DFT results

GGA-PBEsol predicts that Fe$_{4}$Co$_{2}$PdNi [P4mm] (+2% [110] uniaxial strain, lateral dimensions fixed) has a net magnetization of 1.9 Bohr magnetons per atom.
GGA-PBEsol predicts that FePd8 [I4/mmm] (spins ferromagnetic) has a net magnetization of 0.6 Bohr magnetons per atom.